[optB86b-vdW on r²SCAN geometries] vanadium mononitride in P-6m2, No. 187, vacancy-assisted Na migration, substituting for V, as a complex with a vacant V site (remark: the same calculation in r2SCAN missed its lab check; a structure wasn't relaxed in its final electronic state): activation energy of diffusion at a fixed vacancy concentration = 2.06 eV
[HSE06 on r²SCAN geometries] antimony tritelluride, recoil event initiated on the tellurium sublattice, tetradymite structure, 6-fold coordinated by Sb, 140-atom supercell at 0 K, r2SCAN+rVV10 lattice constants, recoil ~3° from [0001] and 48° from a bond direction, impact parameter 2.4 Å with the Sb atom 2.1 Å ahead, single trajectory at 10.9 eV recoil energy (remark: not checked against measurements): energy stored in the relaxed damage = 3.11 eV
[r2SCAN meta-GGA] boron monoarsenide in F-43m, No. 216, uniaxial tension along [100] superimposed on a constant hydrostatic pressure of 8 GPa, other stress components relaxed, stress and strain relative to the hydrostatic state (remark: not checked against measurements): ideal tensile strength (first peak of the true stress) = 62.9 GPa, engineering tensile strain at the peak stress = 32.5 %
[rev-vdW-DF2] cyclo[CCH2CHCHCH] adsorbed on Hf/N-terminated HfN(100): net Bader charge on the adsorbate = -1.45 e, work function change on adsorption (one adsorbate per 1.03 nm²) = 0.41 eV, highest harmonic wavenumber of the adsorbate = 3082 cm-1
[r2SCAN meta-GGA] 4H-carborundum, vanadium atom occupying a Si lattice site next to a C self-interstitial, 4H polytype, charge +2, Cs symmetry, local vibrational mode: the 2nd highest of 3 found about its light atoms, mostly of atoms other than the defect's C, in a phonon gap (remark: further local modes may be missing): share of the mode's kinetic energy (on a C 1.47 Å from the defect's C) = 0.55, share of the mode's kinetic energy (on a nearby Si, the higher in share of 2 such) = 0.08, share of the mode's kinetic energy (on a nearby Si, the lower in share of 2 such) = 0.07, share of the mode's kinetic energy (on a C 1.44 Å from the defect's C) = 0.04
[HSE06 hybrid DFT] interstitial N atom in the vicinity of the a-Al2O3/a-InGa3Zn2O8 interface, 0.7 Å into the amorphous InGa3Zn2O8 from interface 2, bonded to 1 In + 2 O at charge +3, bonded to 1 Ga + 1 O + 2 Zn at charge -1 (remark: one site in one model; the glass itself may hold the carrier; includes a wider rearrangement of the stack; this method missed its lab check; includes rebonding): vertical level above valence band of amorphous InGa3Zn2O8 (charge 0 to +1) = 0.61 eV, relaxation energy after the vertical transition (charge 0 to +1) = 1.74 eV, mass-weighted displacement ΔQ between the charge states (+1/0) = 12.0 amu^½ Å
[HISS] beta-trisilicon tetranitride, P_Si-P_Si complex, M_tot = 1 μ_B at q = +1, M_tot = 0 μ_B at q = 0, metastable state at q = 0 (remark: one charge is never the lowest (negative U); such values missed their lab check): vertical emission energy if radiative (electron capture at charge +1) = 1.59 eV, vertical photoionization energy (electron release from charge 0) = 4.63 eV, vertical emission energy if radiative (hole capture at charge 0) = 2.00 eV, vertical photoionization energy (hole release from charge +1) = 5.03 eV
[PBEsol on HSE06 geometries] rutile stannic oxide, Al_Sn-Nb_Sn complex, charge +1, spin 1/2, about Cs symmetry, nucleus: Al with 6 O at 1.90 to 2.17 Å, part of the defect, 2.03 Å from the atom with the most spin: quadrupole coupling eQVzz/h of ²⁷Al = 5.02 MHz, net spin on the atom (in its Voronoi cell) = -0.006 electrons